Computed values

interstitial H in amorphous InGaZnO4 of low density (5.53 g/cm³) (168-atom sample no. 6) was studied in HSE06 (relaxed in HSE06) + transition-state theory with r2SCAN prefactors (remark: a learned potential made the glass; the activation energy is too high, to judge by measurements), where its log10 D (cm²/s) at 100 °C, EF at the CBM, with trapping in charge state -1 equals -19.4, its log10 D (cm²/s) at 200 °C, EF at the CBM, with trapping in charge state -1 equals -15.9 and its log10 D (cm²/s) at 400 °C, EF at the CBM, with trapping in charge state -1 equals -12.0.
interstitial H in amorphous In2O3 (in cells of 150 atoms) (150-atom supercell, sample 3) was studied in r2SCAN + transition-state theory (remark: a learned potential made the glass; the activation energy is too high, to judge by measurements on In-Ga-Zn oxides), where its log10(D [cm²/s]) (q = +1, T = 100 °C) equals -17.9, its log10(D [cm²/s]) (q = +1, T = 200 °C) equals -14.7, its log10(D [cm²/s]) (q = +1, T = 300 °C) equals -12.6 and its log10(D [cm²/s]) (q = +1, T = 400 °C) equals -11.1.